Computed values

ordered Ga0.25Al0.75P [P-43m, cubic], Li at an interstitial site, alloy with an ordered atomic arrangement
functional: HSE06 + a hydrogenic model with r2SCAN's band mass
remark: a lower state may be missing; this method missed its lab check
(0/+) defect level above the top of the valence band: 2.16 eV
(0/+) defect level below the bottom of the conduction band: 0.15 eV

W [Im-3m, cubic], substitutional Ir impurity
functional: optB86b-vdW on r2SCAN geometries
remark: not checked against measurements
heat of solution of Ir from bulk iridium: 0.76 eV

bare Ta(110), ordered monolayer of the thiol C12H10S (R-SH → RS* + ½ H2, R = biphenyl-4-yl)
functional: r2SCAN+rVV10 on rev-vdW-DF2 geometries
remark: this kind of calculation missed its lab check; at one density or more, a packing with broken molecules is lower, so the layer may not last
energetically most favorable coverage on a per-molecule basis (out of 3.72, 4.35 and 5.21): 3.72 molecules/nm²

In-Ga-Zn oxide (amorphous, 1:2:1 metal atomic ratio), O atom (bonded to 2 Ga and 1 Zn; 2.64 Å from the defect) at an O vacancy holding two H (charge 0; as two H on metals; the missing O was bonded to 2 In, 1 Ga and 1 Zn; nearest metals Zn at 2.1 Å, In at 2.2 Å, Ga at 2.3 Å, In at 2.4 Å and In at 3.3 Å)
functional: DFT-r2SCAN
remark: not checked against measurements; a learned potential made the glass; with the core hole its sign may differ
initial-state contribution to the O 1s binding energy shift from the average over O atoms in the defect-free film: -0.20 eV
initial-state oxygen 1s core-electron binding energy minus that of the same atom without the defect: -0.13 eV